{"formula": "YZr3", "sg": "P6_3/mmc, no. 194", "xc": "HISS", "volume [Å³/atom]": 25.7}
{"formula": "cristobalite-type PNO", "sg": "I2_12_12_1, no. 24", "case": "biaxially strained by -1% in the (010) plane", "xc": "PBEsol on HSE06 bands with spin–orbit coupling", "electron mobility at 300 K (mean over directions) [cm²/(V s)]": 109.2, "electron mobility at 300 K (in the strained plane, on average) [cm²/(V s)]": 101.1, "electron mobility at 300 K (normal to the strained plane) [cm²/(V s)]": 125.3}
{"formula": "L21 ZrRu2Sn", "case": "biaxially strained by +0.5% in the (001) plane", "xc": "MACE-MPA-0 (machine-learned potential)", "lowest optical phonon at the zone centre (negative if imaginary) [cm⁻¹]": 191.9}
{"formula": "Mg2Zn2S3Te", "sg": "P3m1, no. 156", "xc": "SCAN", "volume [Å³/atom]": 23.1}
{"formula": "NaCu2PSe3S", "sg": "Cm, no. 8", "xc": "GGA-PBEsol", "remark": "doubtful", "mean electronic relative permittivity": 9.363, "long-wavelength refractive index (mean over directions)": 3.060}
{"formula": "InGaNAs", "sg": "Pm, no. 6", "xc": "r²SCAN+rVV10", "density of states within about 0.2 eV of the Fermi level [states/eV per atom]": 0.143}
{"formula": "Nb6VPt", "sg": "Pm-3, no. 200", "xc": "r²SCAN", "remark": "doubtful", "electron-phonon coupling constant λ": 1.003, "electrons' mean free path at 300 K [nm]": 1.479}
{"formula": "Si2CSn", "sg": "Fmm2, no. 42", "xc": "r²SCAN", "volume [Å³/atom]": 18.7}